Computed values

* elementary step MoF2* → MoF* + F* on F-covered Mo(110) with 3.6 preadsorbed F atoms per nm², lateral cell area: 1.12 nm²: harmonic transition-state theory on rev-vdW-DF2 (remark: this method missed its lab check on clean surfaces' barriers) log10(k1/s⁻¹), forward step, T = 200 °C 2.7, log10(k1/s⁻¹), forward step, T = 300 °C 4.5, log10(k1/s⁻¹), forward step, T = 400 °C 5.8, log10 of the reverse rate coefficient in s⁻¹ per surface site at 300 °C, for unit coverages of the reacting species 5.7
* the reaction Ru(dmpd)* + O* → Ru(CH3C(CH)CHC(CH2)CH3)* + OH* on Ru(10-15), dmpd: 2,4-dimethylpentadienyl: harmonic transition-state theory on optB88-vdW//rev-vdW-DF2 (remark: the same calculation in rev-vdW-DF2 missed its lab check on barriers) common logarithm of the rate constant of the forward reaction in s⁻¹ per site, at 200 °C and unit coverages -4.8, common logarithm of the rate constant of the forward reaction in s⁻¹ per site, at 300 °C and unit coverages -1.7, common logarithm of the rate constant of the forward reaction in s⁻¹ per site, at 400 °C and unit coverages 0.4, log10 of the reverse rate coefficient in s⁻¹ per surface site at 300 °C, for unit coverages of the reacting species -1.9